DFT results

Compound	Space group	System	Method	Remark	Result
Ti3FeO7	#2	-	r²SCAN	-	density 4.49 g/cm³; energy above competing phases 27 meV/atom; cohesive energy 6.46 eV/atom
Co7Sc4Ge6	#229	-	r²SCAN	-	shear modulus 102 GPa; Young's modulus 246 GPa
In2Al2C	P-3m1	-	r²SCAN	-	volume 17.7 Å³ per atom
rutile PdF2	P42/mnm	(101) surface, slab: large	the study of adsorption in HSE06+D4 (starting from r2SCAN's structures)	-	adsorption energy of H2O by HSE06+D4 -1.08 eV
Zn17ScLa17GeSi18	#25	-	r²SCAN	-	net magnetic moment 0.00 μB per atom
(110) Ba5Ge2N6 surface	#15	-	r2SCAN+rVV10	-	surface energy 0.75 J/m²
Ag8In8SbTe7S7I	P1	-	HSEsol	-	density 5.68 g/cm³; energy above competing phases 52 meV/atom
ZrNi2Sb	#51	-	r²SCAN	the magnetic order is undecided	largest atomic moment 0.29 μB; magnetisation 0.07 T; size of the spin polarisation at Fermi level 26 %; lead of parallel spins over the best other order 1 meV per magnetic atom
Ti5TlO4Te2	#123	-	r²SCAN	-	bulk modulus 79 GPa
RhCaGe3	#223	-	GGA-PBEsol	-	bulk modulus 101 GPa
V5Ta5Rb6O28	#6	-	r²SCAN	-	formation energy -2.75 eV per atom
MoTaSn16Zr6O48	#162	-	r²SCAN	-	density 6.64 g/cm³; energy above competing phases 117 meV/atom; cohesive energy 5.57 eV/atom
IrOsSbTeSeS	P21	-	r2SCAN+rVV10	-	net magnetic moment 0.00 μB per atom
Rh6RuTe8	P-3m1	(10-10) surface	r2SCAN+rVV10	-	surface energy 0.76 J/m²
(10-14) TlBO3 surface	#167	on: cation	r²SCAN	-	adsorption energy of CO on a metal or metalloid ion -0.31 eV
Mo15PtMg8O56	#1	-	HSE	-	formation energy -2.03 eV per atom
VTaO4	#18	-	r2SCAN+rVV10	-	largest atomic moment 1.48 μB; magnetisation 0.00 T; lead of parallel spins over the best other order -1 meV per magnetic atom
PtNi2Ta2	#139	-	r²SCAN	-	volume 14.5 Å³ per atom
Sn2W2VTa4	#139	-	r²SCAN	-	formation energy 0.12 eV per atom
BiTeOF7	#4	-	HSE	-	formation energy -2.05 eV per atom
BaAc3Cu2N4	Amm2	-	r²SCAN	-	surface energy of the lowest termination of the easiest face 0.58 J/m²; work function of the lowest termination of the easiest face 2.00 eV
WTi4N5	#87	-	r²SCAN	-	net magnetic moment 0.00 μB per atom
ordered W0.5Mo0.5O3	#14	-	r²SCAN	-	formation energy -2.19 eV per atom
(10-11) MnVP surface	#189	-	r2SCAN+rVV10	-	surface energy 2.27 J/m²
Tc3As7	Im-3m	(321) surface	r2SCAN+rVV10	-	surface energy 1.17 J/m²
Ga2Rh3Nb	#123	-	r²SCAN	-	volume 14.2 Å³ per atom
SiC	Pbca	(610) surface, slab: large	the study of adsorption in HSE06 (starting from r2SCAN's structures)	-	adsorption energy of H by HSE06 -0.96 eV
TlInCl2	P213	(100) surface	r2SCAN+rVV10	-	ionization potential 5.10 eV
Ca6Sc15Th2HfO32	Pm	neutral O vacancy, O-rich	r²SCAN	-	formation energy 6.25 eV
(001) SnGe20Si11 surface	#121	-	r²SCAN	-	surface energy 1.24 J/m²
ZnPt2	#10	-	r²SCAN	-	volume 14.6 Å³ per atom
Co2Hf3Si3	#63	-	r²SCAN	-	formation energy -0.82 eV per atom